Simulation summary

We ran HSE06 ΔSCF on r²SCAN+rVV10 geometries on a surface O atom (bonded to H and Si, and to Mo of the adsorbate; donating an H bond to O; 0.3 Å below the adsorbate-free surface's top heavy atom) beside the adsorbed product of the step Mo(CO)6 → Mo(CO)5* + CO on α-cristobalite SiO2(101) slab with single (Q3) silanols at a coverage of 4.9 nm⁻² (adsorbed at a surface density of 0.61 × 10¹⁴ per cm²) (remark: its lab check passed, but had no case like this; the product may have lower forms) and found that its E_B(O 1s) (adsorbate-free surface E_vac = 0, calibrated to one experimental line) is 538.84 eV and its O 1s relative binding energy (substrate line set to zero) is 0.88 eV.